{"compound": "ordered AlSb0.5As0.5", "space_group": "No. 115", "system": "substitutional lithium impurity at the aluminum site, ordered alloy", "method": "HSE06", "remark": "may be too deep", "zero-phonon line energy E_ZPL for capture of a hole by the defect with charge -2 [eV]": 0.71, "lattice relaxation energy for hole capture by the -2 charge state [eV]": 0.19, "mean phonon energy ħω for hole capture at q = -2 [meV]": 37, "lower bound on the Huang–Rhys factor S for hole capture in charge state -2": 5.2, "classical energy barrier for hole capture by multiphonon emission at charge -2 [eV]": 0.35, "emission peak energy for radiative hole capture in charge state -2 [eV]": 0.52}
{"compound": "monoclinic zirconium oxide", "space_group": "No. 14", "system": "substitutional aluminum impurity at the zirconium site neighboring an oxygen vacancy, charge +2, spin 1/2, on the O site with 3 Zr at a mean 2.09 Å, about C1 symmetry, nucleus: Al with 5 O at 1.85 to 1.91 Å, part of the defect, 1.86 Å from the atom with the most spin", "method": "DD-PBE0 on HSE06 geometries", "remark": "the isotropic part lacks core polarization", "²⁷Al isotropic hyperfine coupling constant [MHz]": -28.3, "axial part b of the aluminum-27 hyperfine interaction (A∥ = A_iso + 2b) [MHz]": 1.27}
{"compound": "Bi_2 adsorbed on pristine β-Si3N4(0001)", "system": "no chemical reaction with the support", "method": "rev-vdW-DF2", "remark": "the same calculation in r2SCAN+rVV10 missed its lab check; the surface is metastable, as it has a lower form", "energy of the heaped or upright form relative to the flat-lying form [eV]": 3.08}
{"compound": "OH-terminated α-cristobalite SiO2(101) with 4.9 single Si-OH groups per nm²", "system": "band of the O-H stretch of hydrogen-bonded OH bonded to Si (2 modes per cell) at the reacting site before the step Hf-O-H* + SiH(NMe2)3 → Hf-O-SiH(NMe2)2* + HNMe2 (earlier: HfCl4 binds at O-H and loses Cl as HCl, then H2O replaces the grafted group's Cl with OH, releasing HCl (three times)), cell area 1.6 nm²", "method": "r2SCAN+rVV10", "remark": "such values missed their lab check in r2SCAN+rVV10; rough for a hydrogen-bonded group", "anharmonic vibrational frequency in the Morse approximation [cm-1]": 3072}